First-principles data

ωB97X-D3(BJ) run on gaseous Ti(OMe)4(NHMe2)⁺, doublet, in loosely held pieces, cation of: (dimethylamine)tetramethoxotitanium (remark: DFT may falsely share the charge between the ion's pieces) finished: smallest Ti–O separation = 1.757 Å, r(Ti-N) = 3.549 Å